DFT results

1. F6 Ni1 Sr1 (R-3m), pressurized to 16 GPa: PET-OMAD-S (machine-learned potential) softest optical mode frequency at q = 0 (negative if unstable) -109.2 cm^-1
2. Ni1 Pd4 (I4/mmm), +2% [110] uniaxial strain, lateral dimensions fixed: r²SCAN-L density of states within about 0.2 eV of the Fermi energy 1.279 states/eV per atom, electron spin polarization in an energy window around E_F -47.06 %, max. atomic spin moment m_s 0.963 μ_B
3. Mg2SiSe4 (Fd-3m), at 1.5 GPa: LDA mean atomic volume 21.2 Å3/atom
4. Ag1 Cd1 Cu1 Sc1 (F-43m): SevenNet-l3i5 (machine-learned potential) ΔH_f -0.20 eV/atom
5. Mo1 P4 Ta1 Ti2 (Pmm2): r²SCAN density of states within about 0.2 eV of the Fermi energy 0.485 states/eV per atom, electron spin polarization in an energy window around E_F -19.36 %, max. atomic spin moment m_s 0.335 μ_B
6. Pb1 Se3 Te1 Zn3 (Pmm2): HSE06 mean atomic volume 28.2 Å3/atom
7. K2NiF4-type C2S: PET-OMat-S (machine-learned potential) (remark: without LO-TO splitting) top zone-centre optical mode 701 cm^-1
8. Al3 Pd1 Sr1 (I4mm), +3.38% shear, axes [001] and [110]: HSE06 calculated band-gap energy 0.00 eV
9. B3 C2 Ga1 Rh4 Y2 (Amm2): r²SCAN ΔH_f -0.55 eV/atom
10. As1 Ni1 Pd1 (P-62m): PET-OMat-S (machine-learned potential) mean atomic volume 14.1 Å3/atom
11. Ga5 Sb3 Se3 (Pmm2): HSE06 D_calc 5.063 g/cm3, ⟨d_NN⟩ 2.480 Å, length of lattice vector a 4.170 Å, length of lattice vector b 12.45 Å, unit-cell parameter c 6.009 Å, mean Ga-site bond distance (CN = 4) 2.567 Å
12. B33 NiTi (Cmcm), -0.5% isotropic strain within the (001) plane: PBEsol (remark: without LO-TO splitting) top zone-centre optical mode 256 cm^-1